First-principles data

We ran RPBE on rescaled r²SCAN geometries on an extra O atom in amorphous Hf41Si11N48 (mean over cells, most stable site half filled in equilibrium with ideal triplet O2 gas) (remark: not checked against measurements; a most stable site has a host atom moved to another place, and a lower one may have been missed; a learned potential made the glass) and found that its log10 of the gas pressure in bar at 25 °C is -143.2, its log10 of the gas pressure in bar at 100 °C is -112.5 and its log10 of the gas pressure in bar at 400 °C is -58.3. We ran transition-state theory with Eckart tunneling on PW6B95-D3(BJ)//ωB97X-D3(BJ) on the protolytic elimination of CH$_3$CHCH$_2$ from Rh(CH$_2$CHCH$_2$)(CO)$_2$ + CH$_3$SH to form Rh(CH$_3$S)(CO)$_2$ in the gas phase (remark: the same calculation in ωB97M-V missed its lab check on rates) and found that its log₁₀ of the rate coefficient in cm³ molecule⁻¹ s⁻¹ at 100 °C in the high-pressure limit is -20.3, its log₁₀ of the rate coefficient in cm³ molecule⁻¹ s⁻¹ at 200 °C in the high-pressure limit is -19.1, its log₁₀ of the rate coefficient in cm³ molecule⁻¹ s⁻¹ at 300 °C in the high-pressure limit is -18.4 and its log₁₀ of the rate coefficient in cm³ molecule⁻¹ s⁻¹ at 400 °C in the high-pressure limit is -17.8. We ran r²SCAN on a Zn atom (bonded to 4 O at 1.92 to 1.98 Å) (the lower in coupling of 2 such) in non-crystalline Ga-Zn oxide of metal composition Ga:Zn = 1:2 (defect-free, melt-quenched sample 6) (remark: such values missed their lab check; a learned potential made the glass) and found that its C_Q (e²qQ/h) of ⁶⁷Zn is 7.8 MHz and its quadrupolar asymmetry parameter η$_Q$ is 0.80. When a substitutional Sc dopant in cubic carbon (C) [Fd$\bar{3}$m] (spin state with total moment 0 μB for defect charge +1 and 1 μB for defect charge 0) is calculated with HISS (remark: the spin is unsure; may be a broken-symmetry spin state; such barriers missed their lab check, and real ones can be far lower), the Marcus barrier for hole capture in charge state 0 is 0.79 eV. We ran r²SCAN+rVV10 on a W atom (in C5O5W; bonded to 5 C, and to 4 Cu of the surface) of reacted W(CO)6 (split into C5O5W (on Cu) and CO (on Cu)) on bare Cu(100) surface (at a coverage of 0.99/nm²) (remark: other products may be lower) and found that its shortest W–C bond is 2.00 angstrom, its d$_{max}$(W–C) is 2.06 angstrom, its bond length between adsorbate W and surface Cu is 2.72 angstrom and its z coordinate relative to the highest non-hydrogen atom of the slab without adsorbate is 2.1 angstrom. When Sb substituting for Hf in hafnon (hafnium silicate) (spin state with total moment 1 μB for defect charge -2 and 0 μB for defect charge -3) is calculated with HISS (remark: one charge is never the lowest (negative U)), the mass-weighted displacement ΔQ between charge states -2 and -3 is 10.49 amu^½ Å and the maximum atomic displacement between charge states -2 and -3 is 1.38 angstrom. We ran LAK on r²SCAN geometries on the F-43m phase of BP with Te-for-P substitution at 6.25% of the P positions (doping level 2.7×10²¹ cm⁻³) (periodically doped with neutral impurities, r2SCAN cell parameters from before doping, excluding SOC) (remark: not checked against measurements) and found that its ε$_F$ − ε$_c$ is 0.466 eV. When the etch step Br2(g) → Br (on 1 As) + Br (on 1 In) (Br2 breaking its Br-Br bond) on bare InAs(110) (1.57 nm² cell) is calculated with HSE06-D3(BJ)//r²SCAN+rVV10 (remark: not checked against measurements), the pre-reaction adsorption energy (negative = favorable) is -0.84 eV and the E$_{rxn}$ (product minus isolated reactants) is -2.58 eV. When chlorine interstitial defect in a-In-Zn-O, In/Zn = 2/1 (averaged over sites, Fermi level at E$_C$, chemical potential from ½Cl$_2$) is calculated with r²SCAN (remark: a learned potential made the glass; not checked against measurements), the E$_f$ (q = -1) is -0.69 eV. When tetragonal (P42/nmc) ZrO2 with Al on 12.5% of the cation sites and compensating vacancies on 3.12% of the O sites, with the dopants filling adjacent cation planes in turn, normal to the polar phase's c axis (stress-free, Zr28Al4O62 cell) is calculated with HSE06 (remark: not checked against measurements; the tetragonal cell is distorted, and is tetragonal only on average), the shortest cell edge in the pseudocubic setting is 5.046 angstrom, the second-longest pseudocubic lattice parameter is 5.078 angstrom and the longest cell edge in the pseudocubic setting is 5.223 angstrom. When the reaction IrH(CO)4* + O* → IrH(CO)3* + CO2* on Ir(111) precovered with 7.4 O per nm² (1.61 nm² cell) is calculated with harmonic transition-state theory on optB88-vdW//rev-vdW-DF2 (remark: the same calculation in rev-vdW-DF2 missed its lab check on clean surfaces' barriers; an adsorbed state may be short-lived; the barrier may be too low, as DFT didn't follow the whole path; DFT didn't follow the whole path; an earlier saddle may be higher; may be too fast, as any rise to the separated fragments isn't counted), the common logarithm of the rate constant of the forward reaction in s⁻¹ per site, at 200 °C and unit coverages is 5.6, the common logarithm of the rate constant of the forward reaction in s⁻¹ per site, at 300 °C and unit coverages is 6.8 and the common logarithm of the rate constant of the forward reaction in s⁻¹ per site, at 400 °C and unit coverages is 7.6. When Li substituting for Mg in cubic CdMg$_3$Te$_4$ [P$\bar{4}$3m] (chemically ordered alloy) is calculated with r²SCAN+rVV10 with HSE06 band edges + a polaron self-interaction correction (remark: a charge may not be stable; such peaks were too low in GaN; this method missed its lab check on levels), the free-to-bound emission peak (radiative electron capture, initial q = 0) is 1.63 eV. When CH$_3$CHI adsorbed on the (0001) surface of Ru precovered with 3.1 Me-amd per nm² (1.59 nm² cell, Me-amd: N,N'-dimethylacetamidinate) is calculated with RPBE//rev-vdW-DF2 (remark: the same calculation in rev-vdW-DF2 missed its lab check on clean surfaces), the E$_f$ [CH$_4$(g)/HI(g)/H$_2$(g) reference] is 5.07 eV. We ran DD-PBE0 on HSE06 geometries on Be substituting for Si adjacent to Mg substituting for Si in 4H-silicon carbide (4H polytype, charge 0, spin 1, on the hexagonal site of Si and the hexagonal site of Si, about C1 symmetry, nucleus: C with 1 Be at 1.79 Å, 2 Si at 1.85 to 1.86 Å and 1 Mg at 2.14 Å, 3.58 Å from the atom with the most spin) (remark: may be spin-contaminated) and found that its carbon-13 contact hyperfine coupling is 1.99 MHz, its dipolar part of the ¹³C hyperfine interaction, (A∥ − A$_{iso}$)/2 is 8.81 MHz and its site spin magnetisation (Voronoi-cell integration) is 0.199 electrons. When the etch step Cl2(g) → Cl (held as an anion, near the surface but with no covalent bond to it) + Cl (on the site's own Si and its neighbour Si), with the surface's Si-Si (the named bond) parted (the first reaction of Cl2 near the Si-Si dimer bond of (*Si)2(*SiCl)SiCl; biaxially strained by -2%) on Si(100)-(2×1), with one Cl on each dimer atom (1.14 nm² cell) is calculated with RPBE//r²SCAN+rVV10 (remark: not checked against measurements), the pre-reaction adsorption energy (negative = favorable) is 0.12 eV and the E$_{rxn}$ (product minus isolated reactants) is 1.03 eV. When C interstitial migration in hexagonal niobium disilicide (NbSi$_2$) [P6$_2$22] (along the fastest axis, parallel to the (001) plane, CH$_4$ and H$_2$ partial pressures of 1 bar each, dilute-solution approximation, compound formation neglected) is calculated with r²SCAN + harmonic transition-state theory (remark: not checked against measurements), the log₁₀ of the permeability Φ (atoms m⁻¹ s⁻¹) at 100 °C is -37.5, the log₁₀ of the permeability Φ (atoms m⁻¹ s⁻¹) at 400 °C is -8.5 and the log₁₀ of the permeability Φ (atoms m⁻¹ s⁻¹) at 800 °C is 5.2. We ran HSE06 on r²SCAN geometries on cubic BN (F-43m) with Ge on 6.25% of the B sites (5.3×10²¹ cm⁻³) (periodic array of neutral dopants, at the undoped r2SCAN lattice, no spin-orbit coupling) (remark: not checked against measurements) and found that its number of free electrons per dopant atom is 1 and its calculated undoped host band gap is 5.787 eV. When Cu2Al3 [P-3m1] is calculated with RPBE on rescaled r²SCAN geometries (remark: not checked against measurements), the bulk Sharvin conductance per unit area in the [10$\bar{1}$0] direction at 300 K is 0.618 ×10¹⁵ S/m². We ran r²SCAN on W at the coincidence interface of Ir(111) with N-terminated wurtzite AlN(000-1) (one solute atom per 0.77 nm², matched at 4:3 surface cells, rotated by 30°, AlN strained by 1% and 1%) (remark: not checked against measurements; an idealized interface, with no sites tried inside the AlN) and found that its minimum segregation energy over all sites, relative to a substitutional site in bulk Ir (negative if bound) is -0.13 eV. When a C atom (in C7H6O; bonded to H and 2 C; one of 5 alike) of reacted benzaldehyde (turned into C8H9O (with CH3 from the slab, on Si)) on α-cristobalite SiO$_2$(101) with OSiMe3 and OH coverages of 2.4 and 2.4 nm⁻² (at a coverage of 0.61/nm²) is calculated with HSE06 ΔSCF on r²SCAN+rVV10 geometries (remark: not checked against measurements; one of several forms of this termination; other products may be lower), the core-level C 1s binding-energy shift (relative to C bonded to H and 2 C in gaseous benzaldehyde, a mean over 5 such atoms) is -1.64 eV. We ran HISS on Mg substituting for Ga adjacent to a vacancy on the N sublattice in wurtzite gallium nitride [P6$_3$mc] (spin state with total moment 0 μB for defect charge +2 and 1 μB for defect charge +1) (remark: one charge is never the lowest (negative U); such values missed their lab check) and found that its ΔE$_{rel}$ at q = +2, initial geometry q = +1 is 0.96 eV, its dimensionless Huang–Rhys coupling constant S for the defect relaxing in charge state +2 from its charge +1 geometry is 38, its effective harmonic phonon energy of the q = +2 potential energy curve in the +2/+1 configuration coordinate diagram is 22 meV, its ΔE$_{rel}$ at q = +1, initial geometry q = +2 is 1.04 eV, its dimensionless Huang–Rhys coupling constant S for the defect relaxing in charge state +1 from its charge +2 geometry is 38 and its effective harmonic phonon energy of the q = +1 potential energy curve in the +2/+1 configuration coordinate diagram is 24 meV. We ran HSE06 on r²SCAN+rVV10 geometries on wurtzite Al0.75Sc0.25N with Si on 6.25% of the cation sites and compensating vacancies on 2.08% of the cation sites ((0001) film at +2% biaxial strain, one quasi-random Al32Sc12Si3N48 cell, lowest unconstrained path found for polarization reversal in 48 formula units) and found that its calculated energy band gap (at the transition state) is 4.00 eV. When gaseous WCl5(OH2) (name: aquapentachlorotungsten) is calculated with G0W0@ωB97X-D3(BJ)//ωB97X-D3(BJ) (remark: not checked against measurements), the BE of occupied level 19 (levels counted from the highest, degeneracies grouped) is 24.5 eV, the BE of occupied level 20 (levels counted from the highest, degeneracies grouped) is 25.0 eV, the BE of occupied level 21 (levels counted from the highest, degeneracies grouped) is 25.6 eV and the BE of occupied level 22 (levels counted from the highest, degeneracies grouped) is 34.8 eV. We ran r²SCAN+rVV10//rev-vdW-DF2 on HCN* dissociating to CN* + H* on Al/Cu-terminated θ-CuAl$_2$(101) (remark: not checked against measurements) and found that its surface reaction energy ΔE, each adsorbate in its own cell is 0.12 eV. When Rh substituting for Hf in HZO (HfZrO$_4$) [Pc] (net spin moment: 1 μB for charge -4, 0 μB for charge -5, metastable defect configuration for charge -4) is calculated with HSE06 (remark: it has rearranged away from the named sites; one charge is never the lowest (negative U); the host also self-traps holes; such barriers missed their lab check, and real ones can be far lower), the Marcus barrier for hole capture in charge state -5 is 2.42 eV. When H loss from cyclo[C(CH$_2$O)CHCHCHCH]* to the surface, giving cyclo[C(CHO)CHCHCHCH]* + H*, on Rh(100) is calculated with RPBE//rev-vdW-DF2, the reaction barrier measured from the adsorbed reactant is 0.75 eV. When α-Ga2O3 (R-3c) with Ti on 3.12% of the Ga sites (1.3×10²¹ cm⁻³) (periodic array of neutral dopants, at the undoped r2SCAN lattice, site symmetry 1, no spin-orbit coupling) is calculated with r²SCAN (remark: not checked against measurements; another form is close in energy, and other methods may prefer it; dopant states pin the Fermi level, so the carrier count is an estimate), the percentage contribution of titanium to the conduction band minimum (CBM) is 0.4 % and the conduction-band-edge spin splitting ΔE$_c$ (minority − majority) is 0.006 eV. We ran harmonic transition-state theory on r²SCAN+rVV10//rev-vdW-DF2 on F loss from SiFI* to give SiI* and F* on the Si-terminated (210) facet of HfSi (axis convention b < c < a) (remark: the same calculation in rev-vdW-DF2 missed its lab check on barriers) and found that its log₁₀ of the forward rate constant k$_f$ (s⁻¹) at 200 °C is 8.1, its log₁₀ of the forward rate constant k$_f$ (s⁻¹) at 300 °C is 8.9, its log₁₀ of the forward rate constant k$_f$ (s⁻¹) at 400 °C is 9.5 and its base-10 logarithm of the per-site reverse rate constant in s⁻¹ at 300 °C and unit coverages is 7.0. When H diffusion along the coincidence interface of Rh(111) with β-Si$_3$N$_4$(0001) (domain-matched at 25:3 surface unit cells, 30° twist, Si$_3$N$_4$ carrying strains of 2% and 2%) is calculated with r²SCAN (remark: this method missed its lab check; an idealized interface), the E(substitutional H) − E(most stable H state there) is 0.91 eV and the energy of interstitial H above the most favourable H configuration there is 0.00 eV. When Te substituting for P in cubic Al$_3$GaP$_4$ [P$\bar{4}$3m] (ordered alloy, chemical potentials referenced to the elemental phases) is calculated with rev-vdW-DF2 with HSE06 band edges (remark: not checked against measurements), the formation energy (E$_F$ = E$_g$/2) is 0.80 eV and the favoured charge state with the Fermi energy at the middle of the band gap is 1 e. We ran RPBE on r²SCAN geometries on an extra Re atom in amorphous ZrB2 (relaxed from the largest voids, mean over sites) (remark: not checked against measurements; a learned potential made the glass) and found that its solution energy with respect to elemental bulk Re is 0.04 eV. When a Ga atom (bonded to 4 O; 3.11 Å from the defect) at interstitial H (charge -1; as H on metal; nearest metals Ga at 1.5 Å, In at 2.5 Å, Ga at 2.6 Å, Ga at 3.1 Å and In at 3.4 Å) in non-crystalline In-Ga oxide of metal composition In:Ga = 2:1 is calculated with r²SCAN (remark: such values missed their lab check; a learned potential made the glass; usually not the lowest form at this charge; includes a lasting rearrangement of the glass), the C_Q (e²qQ/h) of ⁷¹Ga is 14.8 MHz and the quadrupolar asymmetry parameter η$_Q$ is 0.21.